[revPBE] Ba2ZrTiO6 (space group No. 225), relaxed from R3m (remark: doubtful: it includes the strain energy of another functional's geometry): energy relative to the Fm-3m structure = 0.03 meV/atom
[DFT (r2SCAN)] TiAgAl2 (space group No. 156): density of states within about 0.2 eV of the Fermi level = 0.903 states/eV per atom